{"compound": "YNi2", "space_group": "Fd-3m", "method": "DFT-r2SCAN", "bulk modulus [GPa]": 129}
{"compound": "Ta2Ba2O7", "space_group": "#63", "method": "DFT-r2SCAN", "bulk modulus [GPa]": 109}
{"compound": "ordered Mg0.6Zn0.4", "space_group": "#136", "method": "DFT-r2SCAN", "bulk modulus [GPa]": 54}
{"compound": "In2Mg2LaBa", "space_group": "#164", "method": "DFT-r2SCAN", "bulk modulus [GPa]": 35}
{"compound": "BaPt2GeBi", "space_group": "P21/m", "method": "DFT-r2SCAN", "bulk modulus [GPa]": 89}
{"compound": "NiBaSi", "space_group": "#62", "method": "DFT-r2SCAN", "bulk modulus [GPa]": 48}
{"compound": "InPd12Mg3", "space_group": "#123", "method": "DFT-r2SCAN", "bulk modulus [GPa]": 148}
{"compound": "TaNb14Au", "space_group": "P4/mmm", "method": "DFT-r2SCAN", "bulk modulus [GPa]": 182}